4H-SiC, O–Si complex (O$_{\mathrm{i}}$–Si$_{\mathrm{C}}$), 4H polytype, charge +1, spin 1/2, on the quasi-cubic site of C, about C1 symmetry, nucleus: Si with 3 C at 1.85 to 1.90 Å, 1 O at 1.96 Å and 1 Si at 2.28 Å, 2.28 Å from the atom with the most spin
functional: r²SCAN on HSE06 geometries
remark: this charge is never the stable one; the isotropic part lacks core polarization
isotropic part of the ²⁹Si hyperfine tensor: -60.3 MHz
²⁹Si dipolar hyperfine coupling T (A∥ = a$_{iso}$ + 2T): -23.4 MHz

diamond cubic Si (Fd-3m), Au on Si's site next to interstitial Li, charge +1, spin 3/2, about C3v symmetry, nucleus: Si with 4 Si at 2.35 to 2.36 Å, 5.86 Å from the atom with the most spin, mean of 3 alike
functional: DFT-HSE06
remark: the ground state is unsure; the isotropic part lacks core polarization
isotropic part of the ²⁹Si hyperfine tensor: -5.50 MHz
²⁹Si dipolar hyperfine coupling T (A∥ = a$_{iso}$ + 2T): -1.84 MHz